Simulation summary

Sn3SrS4 [#8]; r²SCAN; formation energy -0.96 eV/atom